Calculated properties

At the r2SCAN meta-GGA level, a Pd atom occupying a Ti lattice site in rhombohedral TiBaO3 in R3m (remark: this charge state isn't settled) shows a distance from the Pd atom to its nearest neighbour, O (charge +2) of 2.01 Å and a displacement of the Pd atom from the lattice site (charge +2) of 0.13 Å.